{"compound": "alpha-Al2O3", "space_group": "R-3c", "system": "Y on Al's site next to a vacancy of O, charge +1, spin 1/2, about C1 symmetry, nucleus: O with 4 Al at 1.91 to 1.98 Å, 4.24 Å from the atom with the most spin", "method": "DFT-HSE06", "site-projected net spin of p character (PAW sphere) [electrons]": 0.018}
{"compound": "ordered Hf0.5Zr0.5O2", "space_group": "Pc", "system": "(Ga(Hf)–V(O)) defect complex, polar orthorhombic phase, Hf and Zr in alternate (001) planes, charge +2, spin 1/2, on the O site with 2 Hf and 1 Zr at a mean 2.11 Å, about C1 symmetry, nucleus: O with 1 Hf at 2.07 Å, 2 Zr at 2.07 to 2.19 Å and 1 Ga at 2.37 Å, 2.71 Å from the atom with the most spin", "method": "DFT-HSE06", "site-projected net spin of p character (PAW sphere) [electrons]": 0.029}
{"compound": "monoclinic ZrO2", "space_group": "P21/c", "system": "(Ga(Zr)–Sc(Zr)) defect complex, charge -1, spin 1/2, about C1 symmetry, nucleus: O with 1 Ga at 1.92 Å and 2 Zr at 2.03 to 2.15 Å, 2.73 Å from the atom with the most spin", "method": "DFT-HSE06", "remark": "this charge is never the stable one", "site-projected net spin of p character (PAW sphere) [electrons]": 0.016}